Computed values

GeSi3 (space group P-4m2), Fe on Ge's site, an ordered alloy by HSE06 (remark: a further charge may be stable; this method missed its lab check) -> most positive thermodynamically stable charge state 0.00 e, lowest stable charge state -1 e
pristine molybdenum (110) substrate, surface Mo atom (bonded to H and 10 Mo, and to C of the adsorbate; level with the adsorbate-free surface's top heavy atom; one of 2 alike) beside intact adsorbed RuCp2, adsorbed at a surface density of 0.89 × 10¹⁴ per cm² by RPBE ΔSCF on r2SCAN+rVV10 geometries (remark: its lab check passed, but had no case like this; partly dissociated, with a bond stretched by over 18%) -> BE(Mo 3d5/2) relative to the Fermi edge with single-line experimental calibration 227.67 eV, XPS chemical shift of Mo 3d5/2 from the substrate component -0.22 eV